Computed values

Within r²SCAN, B on Ga's site next to S on N's site in wurtzite GaN [P63mc] (charge +1, atom: N with 1 B at 1.59 Å and 3 Ga at 1.99 to 2.03 Å, 1.6 Å from the defect) is found to have a net Bader charge on N in the ground state of -1.77 e and a Δq_Bader(N) relative to the pristine bulk of -0.16 e.
A Zr_Al-Ga_Al pair in AlN (charge +1) was studied in r²SCAN, where its net Bader charge of one nitrogen atom located 1.2 Å from the centre of the defect equals -2.03 e, its net Bader charge of one nitrogen atom located 2.1 Å from the centre of the defect equals -2.20 e, its N Bader charge (mean of 2 atoms, 2.5 Å from defect centre) equals -2.21 e, its N Bader charge (mean of 2 atoms, 3.2 Å from defect centre) equals -2.20 e, its net Bader charge of one nitrogen atom located 3.4 Å from the centre of the defect equals -2.20 e and its Al Bader charge (mean of 2 atoms, 3.9 Å from defect centre) equals 2.42 e.
Within r2SCAN on r2SCAN+rVV10 geometries, an N atom (in a molecule with no bond to the surface; bonded to 2 N; accepting an H bond from O) of intact adsorbed benzotriazole on (2×1)-reconstructed Si(100) surface with one Si–OH and one Si–H per dimer, all Si–OH on the same side of the row (coverage 0.85 per nm²) (remark: the surface is metastable, as it has a lower form; less sure, as electrons probably drifted into a level that the hole pulls down) is found to have a N Bader charge (core-hole state, incl. hole charge) of -0.37 e and a Bader electrons gained by the adsorbate upon core-hole creation (overestimates the charge transfer) of 0.11.
An N atom (in C10H29N5Ta; bonded to 2 C and Ta; N-C 1.45 to 1.46 Å, N-Ta 2.06 Å; one of 2 alike) of reacted Ta(NMe2)5 (split into C8H23N4Ta (on N and Si), H (on N) and C2H6N (on Si)) on bare (0001) β-Si3N4 (coverage 0.67 per nm²) was studied in r2SCAN on r2SCAN+rVV10 geometries (remark: the surface is metastable, as it has a lower form; other products may be lower), where its net Bader charge of the nitrogen atom in the ground state equals -1.18 e, its N Bader charge (core-hole state, incl. hole charge) equals -1.16 e and its Bader electrons gained by the adsorbate upon core-hole creation (overestimates the charge transfer) equals 0.24.
Within r2SCAN on r2SCAN+rVV10 geometries, an N atom (in C12H35HfN4; bonded to 2 C and Hf) of reacted Hf(NEtMe)4 (turned into C12H35HfN4 (with H3 from the slab, on O)) on TiN(111), with a full layer of O in the places of the next N, and H on one O in three (coverage 0.62 per nm²) (remark: an idealized termination; other products may be lower; the hole is probably overscreened in this small cell; a charge-transfer final state, so the main line may lie higher) is found to have a N Bader charge (core-hole state, incl. hole charge) of -1.19 e and a Bader electrons gained by the adsorbate upon core-hole creation (overestimates the charge transfer) of 0.70.